1. Pb4SSeTe2 (Imma, orthorhombic), ordered, space group Imma, 46% unlike pairs: DFT (r2SCAN) E − E(Cmmm ordering) -42.68 meV atom⁻¹
2. MgCd3O4 (Cmmm, orthorhombic), Immm ordered phase: hybrid DFT (HSE06) E − E(Cmmm ordering) 0.000 meV atom⁻¹